DFT results

| compound | space group | theory | remark | ε(0) |
|---|---|---|---|---|
| ordered Cd0.75Zn0.25S0.75Se0.25 | #6 | PBEsol | doubtful | 9.9 |
| TlAlCl2F4 | C2/m | PBEsol | - | 9.4 |